{"formula": "cubic CoSi2(110) contact to monoclinic As2Te3(001)", "xc": "r2SCAN+rVV10 with HSE06 band edges", "remark": "this method failed a lab check: a barrier's change between two metals on one substrate", "Schottky barrier to the conduction band [eV]": 0.275, "Schottky barrier to the valence band [eV]": 0.390}